Calculated properties

- ordered WS₀.₂₅Se₁.₅Te₀.₂₅ [Cm]: DFT (r2SCAN) (remark: doubtful) electron effective mass 0.50 m_e